Simulation summary

- TaW2SnS8, sheet: r²SCAN+SOC workfunction 5.93 eV
- arsenopyrite-type FeAsTe (010), thickness t = 9.1 Å: DFT-HSE06 E_vac − E_CBM 4.52 eV